Calculated properties

Formula & Symmetry & Theory & Remark & E_ads(H) − E_ads(N) (r2SCAN) [eV] \\
\hline
Ta2ZnGa5 & P-4m2 & r2SCAN & +0.42 eV on another face & 1.14 \\
TiMo5 & C2/m, No. 12 & r2SCAN & +1.26 eV and +1.23 eV on other faces & 1.54 \\